Calculated properties

## GaAl3As4 [I-43m]
r2SCAN results
calculated band gap: 1.80 eV
measured: Ga0.25Al0.75As (alloy, F-43m): band gap = 2.0 eV (300 K, indirect, Schottky barrier photoresponse)

## orthorhombic Na<sub>3</sub>Sr<sub>2</sub>TaO<sub>6</sub> [#70]
r2SCAN results
bulk elastic modulus: 76 GPa

## orthorhombic ordered MgTe<sub>0.75</sub>S<sub>0.25</sub> [#25], interstitial Ar atom (Ar<sub>i</sub>)
r2SCAN+rVV10 results
remark: with the framework broken
Ar binding energy (one added atom): -1.82 eV

## orthorhombic HfTiAs [#62]
r2SCAN results
ΔE<sub>f</sub>: -1.00 eV per atom

## Cr4ZnGaC2 [P-6m2]
r2SCAN results
remark: the magnetic order is undecided
largest local moment: 2.00 Bohr magnetons
magnetic polarization J: 0.06 T
absolute value of the spin polarization at E<sub>F</sub>: 34 %
energy advantage of parallel spin alignment over the best alternative arrangement: -82 meV per magnetic atom

## half-Heusler MgNiSb
r2SCAN results
minimum swap energy ΔE<sub>swap</sub> over pairs of unlike atoms: 2.07 eV

## rhombohedral ordered PbTe<sub>0.2</sub>S<sub>0.8</sub> (10-17) surface [#166]
r2SCAN+rVV10 results
E<sub>surf</sub>: 0.41 J/m²

## AgAl5Se8 [P-42m]
r2SCAN+rVV10 results
remark: with most of the surface rearranged
equilibrium crystal shape (ECS) elongation: 1
equilibrium morphology flatness: 1.44
area fraction of the dominant facet family in the Wulff shape: 38 %
weighted surface energy γ̄ (Wulff shape): 0.50 J/m²
formation energy at a particle size of 5 nm: -0.798 eV per atom
particle sphericity from the Wulff construction: 0.89